Calculated properties

Compound & Space group & System & Theory & Remark & Result \\
\hline
amorphous indium gallium zinc oxide with an atomic ratio of In:Ga:Zn = 2:3:1 & - & Ga atom (bonded to 4 O at 1.78 to 1.89 Å), undefected host, quenched structure no. 5 & HSE06 on r²SCAN geometries & such values missed their lab check; a learned potential made the glass & quadrupole interaction constant C_Q of the ⁷¹Ga nucleus -20.5 MHz \\
the aqueous cleavage of the Si-Si bond of SiH2(SiH3)-SiH3 (a cluster model of silicon) by HF2⁻ & - & no further explicit waters, etchant at 1 mol/L, associative path & ωB97M-V/SMD//B3LYP-D4 & this method missed its lab check; with so few waters the barrier may be far off & gas-phase electronic contribution to the activation free energy at 25 °C -69.7 kJ mol⁻¹; ΔΔG‡_solv (continuum model, 25 °C) 105.1 kJ mol⁻¹; zero-point correction to the Gibbs free energy barrier at 25 °C 4.5 kJ mol⁻¹; finite-temperature enthalpy correction to the Gibbs free energy barrier (without ZPVE) at 25 °C 3.6 kJ mol⁻¹; ΔG‡ − ΔH‡ at 25 °C (entropic term, −TΔS‡) 30.1 kJ mol⁻¹ \\
Si vacancy plus added H near the amorphous SiO2/amorphous InGaZnO4 interface & - & a-SiO2 side of interface 1, d = 1.8 Å & HSE06 hybrid DFT & one site in one model; the passivant doesn't stay bonded at the defect; the defect moves or rebonds away from this site; includes a wider rearrangement of the stack; an unsure charge correction; this method missed its lab check & -1/-3 CTL referenced to the VBM of amorphous InGaZnO4 2.13 eV \\
interfacial Mg in the Mo(110)/Ta-TaN(0001) coincidence interface (Ta-terminated TaN, WC structure type) & - & areal solute density 1/1.05 nm⁻², commensurate 15:14 surface cells, θ = 0.4°, ε(TaN) = 1.4%, -0.7% & r2SCAN meta-GGA & this method missed its lab check; an idealized interface, with no sites tried inside the TaN; the host has moments that may be an artifact & Δ(2γ_int) per solute atom in the Rice-Wang model, solute on the Mo fracture surface (negative = embrittling) -1.19 eV; areal change in interface separation energy caused by the solute, solute left on the Mo surface -0.18 J/m2 \\
hydroxylated (-111)-oriented monoclinic HfO2 surface with 2.3 × 10¹⁴ terminal and 2.3 × 10¹⁴ bridging OH per cm² & - & band of the O-H stretch of hydrogen-bonded OH bonded to Ga and Hf (one mode per cell) at the reacting site after the step O-H* + GaEt3 → O-GaEt2* + C2H6, cell area 1.3 nm² & GGA-PBEsol & not checked against measurements; the product may have lower forms & integrated IR absorption intensity per cell, polarised along the surface normal 0.3 km/mol \\
rutile SnO2 & P42/mnm & N on O's site next to N on O's site, charge -1, spin 1/2, about Cs symmetry, nucleus: N with 3 Sn at 2.01 to 2.02 Å, part of the defect, 3.32 Å from the atom with the most spin & PBEsol on HSE06 geometries & - & ¹⁴N isotropic hyperfine coupling constant 6.24 MHz; ¹⁴N anisotropic hyperfine constant b (A∥ = a + 2b) 9.00 MHz; ¹⁴N nuclear quadrupole coupling constant -2.01 MHz; net spin within the atom's Voronoi cell 0.196 electrons \\
MoF5 on the CH3-modified Mo3Si(110) slab (silicon termination, initial CH3 surface density 5.9 per nm²) & - & surface cell area 1.35 nm² & rev-vdW-DF2 & this method missed its lab check on clean surfaces; the layer rearranges into a higher form than its reference, and a lower one may exist & ΔE_ads (negative for stable adsorption) -1.98 eV \\
gallium nitride & - & pair made of In incorporated on the Ga sublattice and Fe incorporated on the Ga sublattice (InGa–FeGa), charge 0, spin 5/2, about Cs symmetry, nucleus: Fe with 4 N at 1.95 to 1.98 Å, part of the defect and with the most spin & HSE06 hybrid DFT & transition-metal guests' couplings missed their lab check; the orbital term is left out, and may be large & ⁵⁷Fe isotropic HFC constant -15.4 MHz; iron-57 axial hyperfine constant (A∥ − A_iso)/2 -0.09 MHz \\
NH2NH adsorbed on Mo(321) with a precoverage of 9.0 CO nm⁻² & - & surface cell area 1.11 nm² & rev-vdW-DF2 & the layer rearranges into a higher form than its reference, and a lower one may exist; the layer has a lower arrangement that the search missed; the search may have missed a lower arrangement of the layer & minimum bond length from adsorbed-species nitrogen to surface molybdenum 2.12 Å; internal N-H bond length of the adsorbate 1.03 Å; intramolecular N–N bond length of the adsorbed species 1.44 Å \\
hydroxylated α-Al2O3(1-102), with 4.1 terminal OH and 4.1 bridging OH per nm² & - & etch step *Al + *OH + HF(g) → *Al-F + H2O(g) (HF turning OH into H2O), 1.22 nm² cell & r²SCAN+rVV10 & - & bond length d_Al–F in the product for the bond formed in the reaction 1.71 Å \\
Ag(111) surface, no adsorbates or surface termination groups & - & reaction CoCp(CO)2 → Co(C5H5)(CO)* + CO* (dissociative adsorption), 1.15 nm² surface cell & r²SCAN+rVV10 & - & ZPE correction to the activation barrier, relative to the adsorbed state -0.09 eV; zero-point vibrational energy (ZPVE) correction to the TS energy, relative to the separated reactants -0.09 eV; ΔZPE_ads before reaction 0.00 eV; zero-point vibrational energy (ZPVE) correction to the reaction energy of the product relative to the separated reactants -0.09 eV \\
β-silicon nitride & - & pair made of the O interstitial and the O interstitial (O_i–O_i), spin-polarized, total moment 0 μB at charge state 0 and 1 μB at charge state -1, not the lowest-energy structure but a metastable one at charge state -1 & r2SCAN meta-GGA & a lower electronic state was found; such values missed their lab check & emission FWHM at 0 K for electron capture in charge state 0 0.53 eV \\
amorphous indium gallium zinc oxide with an atomic ratio of In:Ga:Zn = 5:1:3 & - & O atom (bonded to 4 In at 2.10 to 2.55 Å), undefected host, quenched structure no. 5 & HSE06 on r²SCAN geometries & such values missed their lab check; a learned potential made the glass & nuclear quadrupole coupling constant C_Q of ¹⁷O 4.14 MHz \\
4H-silicon carbide & - & pair made of a Si antisite on the C site and Mg incorporated on the Si sublattice (SiC–MgSi), most stable configuration of each charge state & HSE06 hybrid DFT & not checked against measurements & ΔE^f (q = +3, E_F = E_v, hydrostatic, ΔV/V_0 = -1.5%) 227 meV; ΔE^f (q = +3, E_F = E_v, hydrostatic, ΔV/V_0 = +1.5%) -229 meV; strain-induced shift in formation energy under -2% in-plane biaxial strain on (001), q = +3, E_F = E_VBM 670 meV; strain-induced shift in formation energy under +2% in-plane biaxial strain on (001), q = +3, E_F = E_VBM -272 meV; formation enthalpy change of the defect in charge state +3 with uniaxial loading along [100] to -1% strain, preferred orientation, Fermi energy at the valence-band edge 209 meV; formation enthalpy change of the defect in charge state +3 with uniaxial loading along [100] to +1% strain, preferred orientation, Fermi energy at the valence-band edge -116 meV \\
cadmium telluride & - & Sb incorporated on the Cd sublattice (SbCd), μ_tot(q = +2) = 1 μB, μ_tot(q = +1) = 0 μB & HISS & such values missed their lab check & emission FWHM at 0 K for electron capture in charge state +2 0.15 eV \\
reaction CoO(EtCp)* → CoO* + (EtCp)* on Co(0001) & - & - & RPBE//rev-vdW-DF2 & this method puts whole depositions too far uphill & reaction energy with each species adsorbed separately 1.07 eV \\